Calculated properties

Q: What does RPBE//rev-vdW-DF2 give for the surface reaction *HCl → *Cl + *H on the Mo(110) surface already carrying 8.9 chlorine atoms per nm² (slab area 1.12 × 10⁻¹⁴ cm² per cell) (remark: the layer rearranges into a higher form than its reference, and a lower one may exist; the barrier may be too high, as the path starts above the reactants' lowest state)?
A: The reverse Ea relative to isolated adsorbed products is 1.07 eV.

Q: What does r2SCAN+rVV10//rev-vdW-DF2 give for the reaction Al(Me-amd)* → Al* + Me-amd* on Al-terminated θ-CuAl2(001) precovered with 8.2 N per nm² (1.46 nm² cell, Me-amd: N,N'-dimethylacetamidinate) (remark: the same calculation in rev-vdW-DF2 missed its lab check on clean surfaces' barriers; the surface itself rearranges; the layer rearranges into a higher form than its reference, and a lower one may exist; an adsorbed atom has sunk below the surface; the saddle has no imaginary mode on a rigid slab; the search may have missed a lower arrangement of the layer; may include a further rebuilding of the surface; the barrier may be too low, as DFT didn't follow the whole path; DFT didn't follow the whole path)?
A: The reverse Ea relative to isolated adsorbed products is 1.58 eV.

Task: estimate the optB88-vdW//rev-vdW-DF2 result for the reaction NH2* → NH* + H* on Si-terminated tetragonal MoSi2(112) precovered with 16.9 Si per nm² (1.24 nm² cell) (remark: the same calculation in rev-vdW-DF2 missed its lab check on clean surfaces' barriers; the surface itself rearranges; the layer rearranges into a lower form than its reference; the layer has a lower arrangement that the search missed).
Answer: reverse Ea relative to isolated adsorbed products 2.15 eV

Q: What does r2SCAN+rVV10//rev-vdW-DF2 give for CCHCHCHC(C)CHC* → CCHC(C)CHCHCC* + H* on Ru(0001) already carrying 3.9 × 10¹⁴ O adatoms/cm² (slab area 1.02 × 10⁻¹⁴ cm² per cell) (remark: the same calculation in rev-vdW-DF2 missed its lab check on clean surfaces' barriers; the layer rearranges into a higher form than its reference, and a lower one may exist)?
A: The reverse Ea relative to isolated adsorbed products is 0.79 eV.